Computed values

## InAl2GaP2Sb2 [Pm]
r2SCAN+D3(BJ)+SOC results
formation energy from the elements: -0.34 eV/atom

## cubic BAs [F-43m], +1.8% shear strain between [110] and [001]
BEEF-vdW results
computed band gap E_g: 1.26 eV
expt.: unstrained BAs (F-43m): band gap 1.8 eV (approximate value)

## La2Ru3Pt [R-3m], using the La2Ru3Co cell parameters
DFT-r2SCAN results
N(E) within ~0.2 eV of E_F: 0.689 states/eV per atom

## Cs3RbPd2TeSe3 [P1]
DFT-PBEsol results
remark: doubtful
electron band mass: 0.73 m0

## RbBrF2 [R-3m], -0.75% biaxial strain in the (0001) plane
vdW-DF3-opt1 results
remark: without LO-TO splitting
highest Γ-point phonon frequency: 452 cm⁻¹

## CdLu2SiO6 [R-3]
DFT-HSE06 results
computed band gap E_g: 4.82 eV

## YAu2Si2 [I4/mmm], [110]–[001] shear strain: +6.75%
DFT (LDA) results
lowest zone-center optical phonon frequency (negative if imaginary): 59.43 cm⁻¹

## SrPb4Se5 [Immm]
DFT-r2SCAN results
cell volume per atom: 29.8 Å^3/atom

## Ba2CaZn3O3S3 [R3]
DFT-r2SCAN results
computed band gap E_g: 3.00 eV

## KNaIn2Br4 [P2/m]
PET-OMAD-S (machine-learned potential) results
Debye temperature Θ_D from the average sound velocity: 150.4 K

## Rb2AcLaSe4 [P2/m], using the K2AcLaSe4 cell parameters
DFT-r2SCAN results
average distance from each atom to its closest neighbor: 3.131 Å
⟨d_NN⟩ (Rb site, 6-fold coordination): 3.411 Å

## LuMoO4F [P-1]
DFT-PBEsol results
electron band mass: 1.84 m0

## Ga5PAs3Sb [Imm2]
LAK results
remark: doubtful: it includes the strain energy of another functional's geometry
formation energy from the elements: -0.42 eV/atom

## Co2HfSi2 [I4/mmm]
TM results
N(E) within ~0.2 eV of E_F: 0.447 states/eV per atom

## SrCa2Ga4 [Immm], (001) in-plane biaxial strain of +2.4%
DFT-r2SCAN results
remark: doubtful: two programs disagree under PBEsol
d_max from Ga to its first coordination shell: 2.539 Å

## MgPtPdAl [F-43m]
SevenNet-l3i5 (machine-learned potential) results
cell volume per atom: 15.2 Å^3/atom

## TiNbB4 [Pmmm], m/n superlattice, m = 1, n = 1
DFT-r2SCAN results
N(E) within ~0.4 eV of E_F: 0.242 states/eV per atom
direction-averaged ω_p: 6.715 eV
directionally averaged resistivity–mean free path product: 8.816 10⁻¹⁶ Ω m²

## Ge3Sn3C2 [Pmm2]
HISS results
N(E) within ~0.2 eV of E_F: 0.154 states/eV per atom

## Hf2NiGa3 [R-3m]
DFT-PBEsol results
C33: 283.9 GPa
C44: 81.15 GPa
isotropic Poisson ratio (VRH): 0.261
aggregate compressional wave velocity V_P: 4.802 km/s
aggregate shear-wave velocity V_S: 2.730 km/s
Debye temperature Θ_D from the average sound velocity: 362.7 K

## In3Ga5N8 [P3m1]
OFR2 results
m_h* (harmonic average over directions): 0.273 m0

## BiAuOSe [Cmme]
DFT-HSE06 results
computed lowest direct band-gap energy E_dir: 0.901 eV

## Be2CdZnO4 [P3m1]
GAM results
Debye temperature Θ_D from the average sound velocity: 418.2 K

## CaAg2As2 [I4/mmm]
rMGGAC results
N(E) within ~0.2 eV of E_F: 0.357 states/eV per atom

## La2Au4ZnCd3 [C222]
DFT-r2SCAN results
volumetric mass density: 10.69 g/cm3
average distance from each atom to its closest neighbor: 2.848 Å
unit-cell parameter a: 5.934 Å
lattice parameter b: 12.95 Å
lattice constant c: 5.934 Å
mean bond length at the Zn site for 8-fold coordination: 2.841 Å